DFT results

crystal, space group, case, method, result
CrOBr, Pmmn, "sheet, 2 layers", rev-vdW-DF2, average nearest-neighbour interatomic distance 2.140 Å; thickness excluding van der Waals radii 13.63 Å; mean spacing of neighbouring layers 8.265 Å
CuFeCl4, "C2/m, No. 12", "two-dimensional crystal, 1 layer", rev-vdW-DF2, average nearest-neighbour interatomic distance 2.392 Å; thickness excluding van der Waals radii 2.901 Å; lattice constant a 3.431 Å; b lattice parameter 6.339 Å
NiSi2 (nickel disilicide), -, "thin (111)-oriented layer, about 9 Å thick, with Cu for the outermost Si", DFT (PBEsol), average nearest-neighbour interatomic distance 2.242 Å; thickness excluding van der Waals radii 7.269 Å; separation between a replacement atom and the closest atom in the rest of the thin film 2.326 Å
hexagonal lanthanum sesquioxide, "P-3m1, No. 164", "(11-20)-oriented surface, 5.9 Å film", DFT (PBEsol), average nearest-neighbour interatomic distance 2.293 Å; film thickness measured between the outermost atomic centers 4.063 Å; shortest nearest-neighbor distance 2.221 Å
MgZnO2, P3m1, "(11-20) surface, 8.2 Å film", DFT (PBEsol), average nearest-neighbour interatomic distance 1.923 Å; film thickness measured between the outermost atomic centers 6.577 Å; shortest nearest-neighbor distance 1.866 Å
CoNiAl5, "Cm, No. 8", "(010)-oriented surface, 4.2 Å film", DFT (PBEsol), average nearest-neighbour interatomic distance 2.415 Å; film thickness measured between the outermost atomic centers 4.609 Å; shortest nearest-neighbor distance 2.278 Å
SnGeSeTe, "Pm, No. 6", "two-dimensional crystal, 1 layer", r2SCAN+rVV10, average nearest-neighbour interatomic distance 2.665 Å; thickness excluding van der Waals radii 2.871 Å; lattice constant a 4.187 Å; b lattice parameter 4.463 Å
InBi (indium monobismuthide), -, "thin (100)-oriented layer, about 12 Å thick, with As for the outermost Bi", DFT (PBEsol), average nearest-neighbour interatomic distance 2.866 Å; thickness excluding van der Waals radii 9.323 Å; separation between a replacement atom and the closest atom in the rest of the thin film 2.714 Å
InAlAsSb, "P3m1, No. 156", "(11-20)-oriented surface, 4.3 Å film", DFT-LDA, average nearest-neighbour interatomic distance 2.495 Å; film thickness measured between the outermost atomic centers 3.128 Å; shortest nearest-neighbor distance 2.392 Å
bcc indium metal, -, "(001)-oriented surface, 9.5 Å film", DFT (PBE), average nearest-neighbour interatomic distance 3.225 Å; film thickness measured between the outermost atomic centers 7.184 Å; shortest nearest-neighbor distance 3.207 Å
SbNbS4, P2/m, "sheet, 2 layers", PBE+D3(BJ), average nearest-neighbour interatomic distance 2.476 Å; thickness excluding van der Waals radii 8.547 Å; mean spacing of neighbouring layers 5.590 Å